{"compound": "Zr3Ti5Si8", "space_group": "Pmm2", "system": "at 6 GPa", "method": "PBE", "largest Si–ligand distance in the first coordination shell [Å]": 3.154, "volume change [%]": -4.741}
{"compound": "O4SiSn", "space_group": "P2_1/c, no. 14", "system": "at p = 5 GPa", "method": "PBEsol", "largest Si–ligand distance in the first coordination shell [Å]": 1.862, "volume change [%]": -2.162}
{"compound": "Ge2Si3", "space_group": "Imm2, no. 44", "system": "-0.5% [001] uniaxial strain", "method": "r2SCAN", "largest Si–ligand distance in the first coordination shell [Å]": 2.398, "average lateral strain [%]": 0.128}
{"compound": "Sn2GeSiO8", "space_group": "Cmmm", "method": "PBEsol", "largest Si–ligand distance in the first coordination shell [Å]": 1.848}
{"compound": "CoNiRu2Si8", "space_group": "C2/m, no. 12", "system": "under biaxial strain of +2% in the (001) plane", "method": "PBE", "largest Si–ligand distance in the first coordination shell [Å]": 2.944, "strain perpendicular to the (001) plane [%]": -2.048}
{"compound": "GeO4Si", "space_group": "Cmmm, no. 65", "system": "+2% [010] uniaxial strain", "method": "PBE", "largest Si–ligand distance in the first coordination shell [Å]": 1.831, "average lateral strain [%]": -0.130}
{"compound": "GeIrPtSi", "space_group": "Pm, no. 6", "system": "under biaxial strain of +1.2% in the (001) plane", "method": "PBE", "largest Si–ligand distance in the first coordination shell [Å]": 2.946, "strain perpendicular to the (001) plane [%]": -1.163}
{"compound": "Si2N2O", "space_group": "Cmc21", "system": "+2% biaxial strain in the (100) plane", "method": "PBEsol", "largest Si–ligand distance in the first coordination shell [Å]": 1.748, "strain perpendicular to the (100) plane [%]": -0.926}